DFT results

Crystal, Symmetry, System, Method, Result
Hf₂Ag, No. 139, at 3 GPa, PBEsol, lattice constant a 3.154 Å; lattice constant c 11.69 Å; density 13.28 g/cm³; mean distance to the nearest neighbour 2.942 Å; shortest distance from Ag to its first shell of neighbours 2.942 Å; longest distance from Ag to its first shell of neighbours 3.154 Å
NbVN₂, No. 25, +2.25% biaxial strain in the (001) plane, PBEsol, lattice constant a 2.811 Å; lattice constant b 2.902 Å; lattice constant c 4.834 Å; density 7.235 g/cm³; mean distance to the nearest neighbour 2.134 Å; shortest distance from N to its first shell of neighbours 2.104 Å